Computed values

α-gallium oxide, indium at the gallium position, neutral / r2SCAN meta-GGA / smallest eigenvalue of the on-site force-constant matrix of In 17.6 eV/Å² / on-site force constant of In along the intermediate principal axis 24.7 eV/Å² / maximum principal value of the onsite force-constant tensor Φii of the indium atom 24.7 eV/Å²
zinc-blende boron phosphide, indium at the boron position, neutral / DFT (PBEsol) (remark: from a small supercell, whose images affect the defect strongly) / on-site IFC of In (isotropic) 19.0 eV/Å²
3C-silicon carbide (F4̄3m, No. 216), indium at the silicon position, charge -1 / HSE06 hybrid DFT (remark: from a small supercell, whose images affect the defect strongly) / on-site IFC of In (isotropic) 21.0 eV/Å²
wurtzite AlN (P63mc), In on Al's site, neutral / HSE06 hybrid DFT / smallest eigenvalue of the on-site force-constant matrix of In 19.6 eV/Å² / on-site force constant of In along the intermediate principal axis 21.6 eV/Å² / maximum principal value of the onsite force-constant tensor Φii of the indium atom 21.6 eV/Å²
InAs (indium arsenide) / r2SCAN meta-GGA (remark: the host's gap nearly or wholly closes in this functional) / on-site IFC of In (isotropic) 8.2 eV/Å²
zinc-blende GeSi (F4̄3m, No. 216), indium at the germanium position, ordered model, charge -1 / r2SCAN meta-GGA / on-site IFC of In (isotropic) 11.0 eV/Å²
c-boron nitride, indium at the boron position, neutral / DFT (PBEsol) (remark: from a small supercell, whose images affect the defect strongly) / on-site IFC of In (isotropic) 39.9 eV/Å²
α-Al2O3 (R-3c), In on Al's site, charge -2, In relaxed off the site / DFT (PBEsol) / smallest eigenvalue of the on-site force-constant matrix of In 7.3 eV/Å² / on-site force constant of In along the intermediate principal axis 18.0 eV/Å² / maximum principal value of the onsite force-constant tensor Φii of the indium atom 18.0 eV/Å²
monoclinic zirconia (P2₁/c, No. 14), indium at the zirconium position, charge -1 / DFT (PBEsol) / smallest eigenvalue of the on-site force-constant matrix of In 13.4 eV/Å² / on-site force constant of In along the intermediate principal axis 16.2 eV/Å² / maximum principal value of the onsite force-constant tensor Φii of the indium atom 17.6 eV/Å²
monoclinic HfO2 (P21/c), In on Hf's site, charge -1 / r2SCAN meta-GGA / smallest eigenvalue of the on-site force-constant matrix of In 15.0 eV/Å² / on-site force constant of In along the intermediate principal axis 17.9 eV/Å² / maximum principal value of the onsite force-constant tensor Φii of the indium atom 19.8 eV/Å²
GaP (gallium phosphide), indium at the gallium position, neutral / r2SCAN meta-GGA / on-site IFC of In (isotropic) 10.7 eV/Å²